Computed values

- amorphous Al₂O₃ with 7.2×10¹⁴ OH/cm², reaction [CHO2]* + MoO2Cl2 → Cl* + [CHO2]MoO2Cl* at a full inhibitor layer of HCOOH (bound by HCOOH + OH* → CHO2* + H2O; 4.5 per nm²), 1.11 nm² of surface per supercell: r²SCAN+rVV10 (remark: an unconfirmed saddle; one patch of a glass that a learned potential made; the slab has a lower form) d(Mo–O) of the reacting pair at the TS 2.09 Å, d(Cl–Al) of the reacting pair at the TS 2.40 Å, d(Mo–Cl) of the reacting pair at the TS 2.71 Å, d(O–Al) of the reacting pair at the TS 2.29 Å
- amorphous SiO₂ with 4.1×10¹⁴ OH/cm², reaction MoF6 → MoF5* + F* at a full inhibitor layer of bis(dimethylamino)dimethylsilane (bound by SiMe2(NMe2)2 + H* → SiC4H12N* + C2H7N; 2.1 per nm²), 1.45 nm² of surface per supercell: r²SCAN+rVV10 (remark: one patch of a glass that a learned potential made; the slab has a lower form) d(Mo–O) of the reacting pair at the TS 1.97 Å, d(F–Si) of the reacting pair at the TS 1.67 Å, d(Mo–F) of the reacting pair at the TS 2.20 Å, d(O–Si) of the reacting pair at the TS 2.33 Å